{"compound": "ScAgGe", "space_group": "P31m", "system": "neutral Sc interstitial, 27-atom cell", "method": "r²SCAN+D3(BJ)-ATM", "remark": "doubtful: a label or description may not fit the structure that was computed", "density of states within about 0.4 eV of the Fermi energy [states/eV per atom]": 0.411}
{"compound": "Ge2 Ru2 Th1", "space_group": "I4/mmm", "method": "DFT-PBEsol", "density of states within about 0.4 eV of the Fermi energy [states/eV per atom]": 0.493}
{"compound": "Al4 Be5 Fe2", "space_group": "C2/m", "method": "vdW-DF-cx", "density of states within about 0.4 eV of the Fermi energy [states/eV per atom]": 0.381}
{"compound": "Mo1 Nb1 S8 W2", "space_group": "P3m1", "system": "neutral Mo-on-W antisite (site 1 of 2), 36-atom simulation cell", "method": "DFT (LDA)", "remark": "doubtful", "density of states within about 0.4 eV of the Fermi energy [states/eV per atom]": 0.188}
{"compound": "Ni1 Sn2 Zn1", "space_group": "P-3m1", "system": "Ag-on-Zn substitution, 25% Ag doping, -2% biaxial strain in the (0001) plane", "method": "DFT-PBEsol", "density of states within about 0.4 eV of the Fermi energy [states/eV per atom]": 0.404}
{"compound": "ordered Cd0.75Mg0.25Se", "space_group": "R-3m", "system": "neutral Mg self-interstitial, 32-atom simulation cell", "method": "optB86b-vdW", "density of states within about 0.4 eV of the Fermi energy [states/eV per atom]": 0.089}
{"compound": "Ge2 Hf1 Si2 Ti1", "space_group": "F222", "system": "W-on-Hf substitution, doped with 25% tungsten", "method": "PW91", "density of states within about 0.4 eV of the Fermi energy [states/eV per atom]": 0.323}
{"compound": "Hf2Ti3CN4", "space_group": "R3m", "system": "neutral N interstitial, 40-atom cell", "method": "TPSS", "density of states within about 0.4 eV of the Fermi energy [states/eV per atom]": 0.332}
{"compound": "C1 Ge5 Si2", "space_group": "P3m1", "method": "DFT (LDA)", "density of states within about 0.4 eV of the Fermi energy [states/eV per atom]": 0.084}
{"compound": "As1 P1 Pd3", "space_group": "Pmm2", "method": "DFT-PBE", "density of states within about 0.4 eV of the Fermi energy [states/eV per atom]": 0.658}
{"compound": "MnP-type NiSi", "system": "Au-on-Ni substitution, doped with 12.5% gold", "method": "DFT-PBE", "density of states within about 0.4 eV of the Fermi energy [states/eV per atom]": 0.330}
{"compound": "In7 Pt3", "space_group": "Im-3m", "system": "Hg-on-In substitution (4-fold site), doped with 3.57% mercury", "method": "DFT-PBEsol", "density of states within about 0.4 eV of the Fermi energy [states/eV per atom]": 0.258}
{"compound": "ordered CuIn0.5Al1.5", "space_group": "Fmm2", "system": "neutral In-on-Cu antisite, 36-atom simulation cell", "method": "DFT-PBE", "density of states within about 0.4 eV of the Fermi energy [states/eV per atom]": 0.327}
{"compound": "H3 Na1 Zn1", "space_group": "Pm-3m", "system": "Cd-on-Na substitution, 1/8 substitution", "method": "DFT-PBEsol", "density of states within about 0.4 eV of the Fermi energy [states/eV per atom]": 0.110}
{"compound": "Heusler LuAu2In", "system": "neutral Lu-on-Au antisite, 32-atom simulation cell", "method": "rSCAN", "density of states within about 0.4 eV of the Fermi energy [states/eV per atom]": 0.355}
{"compound": "Ta5NbN6", "space_group": "Pmm2", "system": "O substituting for N (site 3 of 4), 1 in 12", "method": "r²SCAN+rVV10", "density of states within about 0.4 eV of the Fermi energy [states/eV per atom]": 0.126}